formula  symmetry  case  method  remark  DOS near EF (about ±0.2 eV) [states/eV per atom]
Y8RuCu2  C2/m  (110) surface, 9.6 Å film  r2SCAN+D3(BJ)-ATM  -  1.115
tetragonal Nb1 Ru5 Si4  No. 123  -  PBEsol  doubtful  0.362
tetragonal O2 Sc2 Sn1  No. 139  -  HSE06  -  0.161
tetragonal Pt1 Rh2  No. 139  (101) surface plane, film 10.5 angstroms in thickness  PBEsol  -  1.591